garnet-type Li3Sm3Te2O12 by r²SCANh → optical dielectric constant 3.46, lowest zone-centre optical mode frequency 72 cm-1, highest Γ-point phonon frequency including LO–TO splitting 750 cm-1